Simulation summary

ScLa2 in I4/mmm by GGA-PBEsol -> volume 30.5 Å³ per atom
TiMoCSi in Pmm2 by HSE06 -> volume 13.1 Å³ per atom
BaCdS2O8 in R-3 by HSE06 (remark: doubtful: it includes the strain energy of another functional's geometry) -> formation energy -1.89 eV per atom
BaIrNiZn in No. 160 by LDA -> volume 20.6 Å³ per atom
Cu2HgSiSTe2Se in No. 8 by PET-OMat-S (machine-learned potential) (remark: without LO-TO splitting) -> highest zone-center phonon frequency 437 cm⁻¹
Au2GeSe2Te in No. 44 by optB88-vdW -> theoretical band gap 0.00 eV
Ti3Mg5 in Pmmm by SCAN -> density of states within about 0.2 eV of the Fermi level 0.673 states/eV per atom, spin polarisation near the Fermi level 4.83 %, largest spin moment on one atom 1.075 μB
Ti6TaAlC4 in No. 187 by HISS -> volume 12.5 Å³ per atom
MnRhSb in No. 216 by r2SCAN+rVV10 -> density of states within about 0.4 eV of the Fermi level 0.584 states/eV per atom, spin polarisation near the Fermi level 5.36 %, largest spin moment on one atom 4.001 μB
CaPd2GeAs in No. 42 by GGA-PBEsol -> density of states within about 0.4 eV of the Fermi level 0.465 states/eV per atom, highest zone-centre vibration of the computed cell 240.4 cm⁻¹
In5Ga2As3P4 in No. 160 by HSE06 -> theoretical band gap 0.75 eV
Al3As2Sb in No. 44 by r2SCAN+D4 (remark: doubtful: it includes the strain energy of another functional's geometry) -> formation energy -0.46 eV per atom